Simulation summary

crystal  symmetry  case  functional  calculated bandgap [eV]
Au3Ag5(100) slab  I-4m2, no. 119  10.2 Å slab  HISS  0.00